| compound | space group | expt. | theory | result |
|---|---|---|---|---|
| o-phosphorus pentoxide | - | P2O5 (amorphous): bulk modulus 24.8 GPa (293 K) | DFT (r2SCAN) | B0 43 GPa |
| YPaO4 | I41/amd | - | hybrid DFT (HSE06) | E_f -3.89 eV/atom |
| MgSc3CrZr3N8 | R-3m | - | DFT (r2SCAN) | volume 11.3 Å³/atom |
| tellurium disulfide | P-3m1 | - | vdW-DF-cx | magnetic moment per atom 0.00 μB per atom |
| CoAl3 | P63/mmc | CoAl3 (phase not stated): formation enthalpy -36.4 kcal/mol, or -0.395 eV/atom (298 K) | DFT (r2SCAN) | E_f -0.37 eV/atom |
| Co3GeSi5 | P4/nmm | - | DFT (r2SCAN) | volume 12.8 Å³/atom |
| LiBeP | P63mc | LiBeP (anti-PbFCl type, P4/nmm): density 1.98 g/cm³ | r²SCAN+rVV10 | mass density 2.17 g/cm3; ΔE vs. competing phases 39 meV/atom; energy of cohesion 3.64 eV/atom |
| Nb5TcNi2B6 | Amm2 | - | DFT (PBEsol) | lowest principal resistivity ρ_min at 300 K (phonon scattering only) 23.71 micro-ohm cm; resistivity anisotropy ρ_max/ρ_min 1.79; ρph(77 K) from Ziman's resistivity formula 3.06 micro-ohm cm; temperature coefficient of resistivity (TCR) due to electron-phonon scattering at 300 K 0.425 % per K; Drude transport lifetime τtr at T = 300 K 15.2 fs; unscreened plasma energy ħω_p calculated with the PBEsol functional 3.20 eV |